Calculated properties

Calculations on the surface reaction CH3CH(CH3)OH_ads → CH3CH(CH2)OH_ads + H_ads on Ru(0001) with 2.9 × 10¹⁴ cm⁻² of preadsorbed CH2CHCH2 (1.02 nm² cell) with harmonic transition-state theory on optB88-vdW//rev-vdW-DF2 (remark: the same calculation in rev-vdW-DF2 missed its lab check on clean surfaces' barriers; may be too fast, as any rise to the separated fragments isn't counted) yield a decadic logarithm of the forward rate coefficient in s⁻¹ at 200 °C of 3.3, a decadic logarithm of the forward rate coefficient in s⁻¹ at 300 °C of 4.8 and a decadic logarithm of the forward rate coefficient in s⁻¹ at 400 °C of 5.9.

With harmonic transition-state theory on optB88-vdW//rev-vdW-DF2, we obtain for (CH3)2NNH2* → N(CH3)2* + NH2* on PF3/Rh(111) (PF3 precoverage = 3.0 nm⁻²) (1.01 nm² cell) (remark: the same calculation in rev-vdW-DF2 missed its lab check on clean surfaces' barriers; the layer rearranges into a higher form than its reference, and a lower one may exist; may be too fast, as any rise to the separated fragments isn't counted) a decadic logarithm of the forward rate coefficient in s⁻¹ at 200 °C of 7.9, a decadic logarithm of the forward rate coefficient in s⁻¹ at 300 °C of 9.0 and a decadic logarithm of the forward rate coefficient in s⁻¹ at 400 °C of 9.8.

Calculations on the reaction Ir(C2H4)2(acac)* → Ir(C2H4)(acac)* + C2H4* on Ir(211) precovered with 7.7 CO per nm² (1.82 nm² cell, acac: acetylacetonate) with harmonic transition-state theory on optB88-vdW//rev-vdW-DF2 (remark: the same calculation in rev-vdW-DF2 missed its lab check on clean surfaces' barriers; DFT didn't follow the whole path; may be too fast, as any rise to the separated fragments isn't counted) yield a decadic logarithm of the forward rate coefficient in s⁻¹ at 200 °C of -0.8, a decadic logarithm of the forward rate coefficient in s⁻¹ at 300 °C of 1.7, a decadic logarithm of the forward rate coefficient in s⁻¹ at 400 °C of 3.4 and a log10 γ (reaction probability per gas-phase collision with the surface, no blocking by the layer, 300 °C) of -9.1.